Simulation summary

With ωB97M-V//ωB97X-D3(BJ), we obtain for the gas-phase dissociative electron attachment e⁻ + CF3CO → CF2CO + F⁻ (parent molecule: trifluoroacetyl radical) (remark: not checked against measurements) a 0 K thermochemical threshold energy of 0.50 eV.

Calculations on a Zn atom (bonded to 4 O; 3.74 Å from the defect) at an O vacancy holding two H (charge +2; as one H on metal and a hydroxyl; the missing O was bonded to 2 In and 1 Zn; nearest metals In at 2.1 Å, In at 2.1 Å, Zn at 2.6 Å, Zn at 3.6 Å and Zn at 3.6 Å) in a-InGaZnO4 at a low density of 5.53 g/cm³ with LAK on r2SCAN geometries (remark: such values missed their lab check; a learned potential made the glass) yield a C_Q (e²qQ/h) of ⁶⁷Zn of 27.1 MHz.